First-principles data

r2SCAN+rVV10 predicts that GdAt3 (R-3) has a computed band gap of 2.14 eV.
r²SCAN predicts that Sc6Rh2O (P21/c) has a μ_0M_s of 0.063 T and a degree of spin polarisation at the Fermi energy of -9 %.
r²SCAN gives Y3Co2Si3 (yttrium cobalt silicide) (Cmcm, no. 63) a density of electronic states at εF of 0.32 per eV per atom.
r²SCAN gives the Sc-Pd-In compound Sc3Pd2In3 (P-62m, no. 189) an indium 5p occupation number per atom of 2.4 and a centroid of the occupied In 5p PDOS (EF = 0) of -2.65 eV.
r²SCAN gives the Mg-In-Ga compound Mg6InGa (P4/mmm, no. 123) an indium 5s occupation number per atom of 1.7, a centroid of the occupied In 5s PDOS (EF = 0) of -5.61 eV, an indium 5p occupation number per atom of 3.5, a centroid of the occupied In 5p PDOS (EF = 0) of -2.50 eV, a gallium 4s occupation number per atom of 1.7 and a centroid of the occupied Ga 4s PDOS (EF = 0) of -6.09 eV.
r²SCAN gives Zr10CoSb5 (zirconium cobalt antimonide) (I422, no. 97) a bulk resistivity times mean free path along the axis where the product is largest of 53.5 ×10⁻¹⁶ Ω m² and a transport spin polarization of 18 %.
r²SCAN gives Ru12Zn2P7 (ruthenium zinc phosphide) (P-6, no. 174) a bulk resistivity times mean free path along the axis where the product is largest of 197 ×10⁻¹⁶ Ω m² and a transport spin polarization of -49 %.
r2SCAN+rVV10 gives C13H13AgN6O4 (P-1, no. 2) a computed band gap of 2.90 eV.
r²SCAN predicts that Cu2ZnGeSe2S2 (Fmm2) has an E(VB) − E(VB−1) of 0.01 eV.
r2SCAN+rVV10 predicts that PbPaCl6 (lead protactinium chloride) (C2/m, no. 12) has an average volume of lead atoms by Bader partitioning of 24.4 Å3, an average volume of protactinium atoms by Bader partitioning of 19.6 Å3 and an average volume of chlorine atoms by Bader partitioning of 33.6 Å3.
r2SCAN+rVV10 predicts that Fr4ICl3 (Cmmm, no. 65) has a formation enthalpy of -2.07 eV atom⁻¹.
r²SCAN gives KBS4O12Cl4 (Cc, no. 9) a chlorine 3p occupation number per atom of 5.1, a centroid of the occupied Cl 3p PDOS (E_VBM = 0) of -1.26 eV, an oxygen 2p occupation number per atom of 4.8 and a centroid of the occupied O 2p PDOS (E_VBM = 0) of -2.79 eV.
r²SCAN gives LaZnGe (P-6m2) an unscreened intraband plasma energy of 3.40 eV, a lowest bare plasma energy over all polarisations of 2.95 eV, an energy of the lowest-lying plasmon of 0.73 eV, an interband transition threshold of 0.94 eV, an extent of the optically clear region above the plasmon energy of 0.20 eV and a solar absorptivity of the opaque material of 54 %.
r²SCAN predicts that Fe2CoSi (Pmmm) has a Fe 3d contribution to N(EF) in states per eV per Fe atom of 0.56, a Co 3d contribution to N(EF) in states per eV per Co atom of 0.57 and a Si 3p contribution to N(EF) in states per eV per Si atom of 0.19.
r2SCAN shifted to the HSE06 gap gives BaAg2Hg2O4 (P4/nbm) a computed absorption threshold measured from the band-gap energy of 0.64 eV, a direct absorption edge (α = 10 μm⁻¹) of 3.39 eV, an optical absorption coefficient for vertical transitions at a wavelength of 589 nm of 0.00 per μm and a theoretical maximum power conversion efficiency of a 0.5 μm thick solar cell from direct absorption of 7.1 %.
r²SCAN gives Ti2MoS4 (titanium molybdenum sulfide) (C2/m, no. 12) a density of electronic states at εF of 0.33 per eV per atom.
r2SCAN+rVV10 predicts that LiTlNpCl6 (lithium thallium neptunium chloride) (P-31c, no. 163) has a hull distance of 16 meV atom⁻¹, an E_coh per atom of 3.84 eV atom⁻¹, a mass per unit volume of 4.14 g cm⁻³ and a formation energy per atom including spin-orbit coupling of -1.950 eV atom⁻¹.
r2SCAN shifted to the HSE06 gap+SOC predicts that BaSr4Te5 (barium strontium telluride) (I4/mmm, no. 139) has a static index of refraction (electronic only) of 2.33, a high-frequency dielectric constant ε∞ of 5.43, a refractive index at a wavelength of 589 nm of 2.52, a long-wavelength birefringence of 0.001, a birefringence (λ = 589 nm) of 0.006 and a direct absorption edge (α = 1 μm⁻¹) of 2.70 eV.
r²SCAN predicts that the Ni-Ta-Ga compound Ni2TaGa (Fm-3m, no. 225) has an imaginary part of the dielectric constant due to interband transitions at 0.5 eV of 23, an imaginary part of the dielectric constant due to interband transitions at 0.75 eV of 29, an imaginary part of the dielectric constant due to interband transitions at 1 eV of 27, an imaginary part of the dielectric constant due to interband transitions at 1.25 eV of 21, an imaginary part of the dielectric constant due to interband transitions at 1.5 eV of 15 and an imaginary part of the dielectric constant due to interband transitions at 2 eV of 12.
r²SCAN predicts that SrPt2GaSi (strontium platinum gallium silicide) (P4/nmm, no. 129) has a platinum 5d occupation number per atom of 9.1, a centroid of the occupied Pt 5d PDOS (EF = 0) of -3.88 eV, a gallium 4s occupation number per atom of 1.3, a centroid of the occupied Ga 4s PDOS (EF = 0) of -6.52 eV, a gallium 4p occupation number per atom of 2.2 and a centroid of the occupied Ga 4p PDOS (EF = 0) of -3.36 eV.
r²SCAN gives the Sc-Ga-Al compound Sc3Ga4Al2 (C2/m, no. 12) an average Bader charge of Sc of 1.39 e, an average Bader charge of Ga of -1.43 e and an average Bader charge of Al of 0.77 e.
r²SCAN gives the Nb-Cr-Pd compound NbCrPd6 (P4/mmm, no. 123) a maximum sphere-projected spin moment of 3.57 μ_B.
r²SCAN gives Rb2CaCd2O4 (rubidium calcium cadmium oxide) (C2/m, no. 12) a hull distance of 29 meV atom⁻¹, an E_coh per atom of 3.56 eV atom⁻¹ and a mass per unit volume of 4.90 g cm⁻³.
r²SCAN predicts that the Mg-Pt-Zn compound MgPt3Zn2 (P4/mmm, no. 123) has a nearest-neighbour Pt–Zn distance of 2.65 Å and a nearest-neighbour Mg–Pt distance of 2.76 Å.